Simulation summary

At the LAK on r²SCAN geometries level, BP (F-43m) with Si on 1.56% of the P sites (6.7×10²⁰ cm⁻³) (periodic array of neutral dopants, at the undoped r2SCAN lattice, no spin-orbit coupling) (remark: not checked against measurements) shows an εv − εF for the undoped host with a jellium background at matched hole concentration of 0.231 eV.